We ran RPA+ on HSE06's orbitals on S interstitial migration in ZnO (q = 0) (remark: this method missed its lab check) and found that its migration barrier in all three dimensions is 0.82 eV.